First-principles data

Formula, Symmetry, Case, Theory, Result
K2SnBr6, P21/c, -1.5% biaxial strain in the (001) plane, r2SCAN, maximum distance from Sn to its first-shell neighbors 2.630 Å; out-of-plane strain ε⊥ for the (001) orientation 1.683 %
SnF2Br2, Cmmm, ε_biax = -2.4% in the (010) plane, r2SCAN+D3(BJ), maximum distance from Sn to its first-shell neighbors 2.039 Å; out-of-plane strain ε⊥ for the (010) orientation 0.539 %
Sn3Ag7Au2, Amm2, -, r2SCAN, maximum distance from Sn to its first-shell neighbors 3.101 Å
Sn2AlPtLa2, Imm2, ε_biax = +1.6% in the (001) plane, PBE, maximum distance from Sn to its first-shell neighbors 2.659 Å; out-of-plane strain ε⊥ for the (001) orientation -1.178 %
SnSiO4, Pc, ε_biax = -2% in the (001) plane, r2SCAN, maximum distance from Sn to its first-shell neighbors 2.221 Å; out-of-plane strain ε⊥ for the (001) orientation 0.826 %
Sn2Pt2S7Se, Cm, -2% uniaxial strain along [010], PBE, maximum distance from Sn to its first-shell neighbors 2.704 Å; strain averaged over the two transverse directions 0.495 %
SnTiS2Se2, P2/m, ε_biax = -1% in the (100) plane, PBE+D3(BJ), maximum distance from Sn to its first-shell neighbors 2.713 Å; out-of-plane strain ε⊥ for the (100) orientation 1.224 %
α-SnCN2H5I3, Amm2, -1.5% uniaxial strain along [010], r2SCAN, maximum distance from Sn to its first-shell neighbors 3.752 Å; strain averaged over the two transverse directions 2.054 %
SnHf2GeO8, Immm, -, PBE, maximum distance from Sn to its first-shell neighbors 2.122 Å
SnTiSe4, Imma, ε_biax = -1.5% in the (001) plane, PBEsol, maximum distance from Sn to its first-shell neighbors 2.763 Å; out-of-plane strain ε⊥ for the (001) orientation 1.232 %
SnGeO4, Cmmm, -1.5% uniaxial strain along [001], PBEsol, maximum distance from Sn to its first-shell neighbors 2.084 Å; strain averaged over the two transverse directions 0.528 %
SnRe2WTe8, Pm, P = 2 GPa, PBE+D3(BJ), maximum distance from Sn to its first-shell neighbors 3.380 Å; relative volume variation -4.712 %
SnSi5Ge6, Cm, -1.2% strain applied along the [100] axis, PBE, maximum distance from Sn to its first-shell neighbors 2.629 Å; strain averaged over the two transverse directions 0.210 %
SnSrS3, Amm2, P = 4.5 GPa, PBE, maximum distance from Sn to its first-shell neighbors 2.599 Å; relative volume variation -7.190 %
SiSn, Cm, +2% biaxial strain in the (001) plane, PBEsol, maximum distance from Sn to its first-shell neighbors 2.836 Å; out-of-plane strain ε⊥ for the (001) orientation -1.601 %
SnCdSi2O7, C2, ε_biax = -1.5% in the (001) plane, PBE, maximum distance from Sn to its first-shell neighbors 2.104 Å; out-of-plane strain ε⊥ for the (001) orientation 1.571 %
SnGaAg6, Pmm2, ε_biax = -1.5% in the (001) plane, PBEsol, maximum distance from Sn to its first-shell neighbors 2.985 Å; out-of-plane strain ε⊥ for the (001) orientation 1.910 %
SnMnLa2O6, C2/m, -2% strain applied along the [100] axis, PBEsol, maximum distance from Sn to its first-shell neighbors 2.080 Å; strain averaged over the two transverse directions 0.607 %
SnTiS4, Imma, +0.5% strain applied along the [001] axis, PBE, maximum distance from Sn to its first-shell neighbors 2.640 Å; strain averaged over the two transverse directions -0.142 %
Sn2ZrHfSe8, C2, ε_biax = -3% in the (010) plane, PBEsol, maximum distance from Sn to its first-shell neighbors 2.556 Å; out-of-plane strain ε⊥ for the (010) orientation 3.115 %
herzenbergite (SnS), -, ε_biax = -3% in the (100) plane, rev-vdW-DF2, maximum distance from Sn to its first-shell neighbors 2.686 Å; out-of-plane strain ε⊥ for the (100) orientation 1.800 %
Sn3GeO8, C2/m, ε_biax = -1.5% in the (001) plane, PBEsol, maximum distance from Sn to its first-shell neighbors 2.079 Å; out-of-plane strain ε⊥ for the (001) orientation 1.895 %
Sn2SSe, Amm2, ε_biax = -1% in the (001) plane, rev-vdW-DF2, maximum distance from Sn to its first-shell neighbors 2.950 Å; out-of-plane strain ε⊥ for the (001) orientation 0.323 %
Sn2NiCuAg4, Pm, ε_biax = -2.4% in the (010) plane, PBEsol, maximum distance from Sn to its first-shell neighbors 2.926 Å; out-of-plane strain ε⊥ for the (010) orientation 2.680 %
SnGe5, C2/m, +1% biaxial strain in the (001) plane, PBE, maximum distance from Sn to its first-shell neighbors 2.692 Å; out-of-plane strain ε⊥ for the (001) orientation -0.630 %
SnGaCu6, Pmm2, -, PBEsol, maximum distance from Sn to its first-shell neighbors 2.696 Å
β-SnSe, Cmcm, +0.8% strain applied along the [001] axis, rev-vdW-DF2, maximum distance from Sn to its first-shell neighbors 3.030 Å; strain averaged over the two transverse directions -0.225 %
SnTiPb2O6, Pmm2, ε_biax = -1% in the (001) plane, PBE, maximum distance from Sn to its first-shell neighbors 2.409 Å; out-of-plane strain ε⊥ for the (001) orientation 3.395 %
Sn2Si4C5Ge, Pm, +2.4% strain applied along the [100] axis, r2SCAN, maximum distance from Sn to its first-shell neighbors 2.421 Å; strain averaged over the two transverse directions -0.629 %
Sn3Ni3Sb, Cm, ε_biax = +1.5% in the (100) plane, PBE, maximum distance from Sn to its first-shell neighbors 3.034 Å; out-of-plane strain ε⊥ for the (100) orientation -1.457 %
Co3Ag3Sn2, Pmm2, +2% biaxial strain in the (100) plane, PBE, maximum distance from Sn to its first-shell neighbors 3.197 Å; out-of-plane strain ε⊥ for the (100) orientation -1.987 %
Sn4SSe3, Pm, +1% strain applied along the [001] axis, rev-vdW-DF2, maximum distance from Sn to its first-shell neighbors 2.824 Å; strain averaged over the two transverse directions -0.178 %